RPBE gives H diffusion along the (10-13)[1-210] symmetric tilt grain boundary in hcp Ru (remark: the same calculation in r2SCAN missed its lab check) a segregation energy referenced to the solute's lowest-energy site in bulk Ru (negative values favor segregation) of -0.22 eV.
RPBE predicts that Al diffusion along the coincidence interface of Ru(0001) with N-terminated TiN(111) (matched at 16:13 surface cells, rotated by 13.9°, TiN strained by 0.3% and 0.3%) (remark: the same calculation in r2SCAN missed its lab check; an idealized interface) has a segregation energy referenced to the solute's lowest-energy site in bulk Ru (negative values favor segregation) of -0.83 eV.